Computed values

| Formula | Space group | Functional | Remark | Result |
|---|---|---|---|---|
| LiBe2AlS4 | I-42m | DFT-r2SCAN | - | formation energy from the elements -1.29 eV per atom |
| Ca6Co5O15 | C2 | r2SCAN+U | - | E_hull 35 meV atom⁻¹; mass per unit volume 4.39 g/cc |
| BaSr2Zn | P4/mmm | DFT-r2SCAN | - | Ba 5p orbital occupancy per atom 6.0; barycentre of the filled part of the Ba 5p band referenced to the Fermi energy -14.67 eV; Zn 3d orbital occupancy per atom 10; barycentre of the filled part of the Zn 3d band referenced to the Fermi energy -7.14 eV |
| ordered Zr0.5Ti1.5Rh | P4mm | DFT-r2SCAN | - | interband ε_2 at 0.5 eV 63; interband ε_2 at 0.75 eV 63; interband ε_2 at 1 eV 42; interband ε_2 at 1.25 eV 36; interband ε_2 at 1.5 eV 32; interband ε_2 at 2 eV 33 |
| KFe(HPO3)2 | P63mc | r2SCAN+U | - | in-plane electron effective mass m*_ab 4.6 mₑ |
| YCuSnSe3 | Cmcm | DFT-r2SCAN | - | conduction-band effective mass along b 0.44 mₑ; electron effective mass along the a axis 0.45 mₑ; m_e* along c 1.1 mₑ |
| NiGaBO4 | Cmcm | r2SCAN+U | - | calculated lowest direct bandgap 3.61 eV |
| Ag2Nb3TeSe6 | Amm2 | DFT-r2SCAN | - | reflectance at 450 nm 39 %; reflectance at 550 nm 38 %; reflectance at 633 nm 38 %; reflectance at 650 nm 39 % |
| Tl3InCr2Cl9 | P-3m1 | DFT-HSE06 | - | magnitude of the largest Cr magnetic moment within atomic spheres 3.61 Bohr magnetons |
| CuAu6Zn | P4/mmm | DFT-r2SCAN | - | G-modulus 20.5 GPa; tensile modulus 58.9 GPa; ν 0.44; mass per unit volume 16.6 g/cc; bulk modulus 152 GPa; elastic anisotropy (universal index) 0.63 |
| NdNi4Cd | F-43m | DFT-r2SCAN | 4f moments left out | d ln μ/d ln V of the magnetic moment μ 2.22; bulk modulus 136 GPa |
| LaIrAl11 | C2/m | DFT-r2SCAN | - | bulk modulus K 98 GPa |